DFT results

| compound | space group | theory | gravimetric heat capacity at constant volume (298 K) [kJ/(kg K)] |
|---|---|---|---|
| orthorhombic YMgInS4 | Imma, #74 | r2SCAN meta-GGA | 0.448 |
| hexagonal BaZn(BO3)F | P-6, #174 | r2SCAN meta-GGA | 0.455 |
| orthorhombic C4H4CdN10 | Pbcn, #60 | r2SCAN+rVV10 | 0.680 |
| monoclinic Sr2ZnAsN | P21/m, #11 | r2SCAN meta-GGA | 0.347 |
| rhombohedral Zn3Al2SeS5 | R3, #146 | r2SCAN meta-GGA | 0.494 |
| Ge(PO4)F | Pnma | r2SCAN meta-GGA | 0.608 |
| Ba9Ge4O | I4/m | r2SCAN meta-GGA | 0.222 |
| Ca2NbO3N | Cmc21 | r2SCAN meta-GGA | 0.580 |
| orthorhombic V2O3 | Iba2, #45 | r2SCAN+U | 0.616 |
| monoclinic Rb2CaCd2O4 | C2/m, #12 | r2SCAN meta-GGA | 0.399 |
| tetragonal BiMgO2F | P4mm, #99 | r2SCAN+rVV10 | 0.352 |
| trigonal BaSr2O3 | P-3m1, #164 | r2SCAN meta-GGA | 0.379 |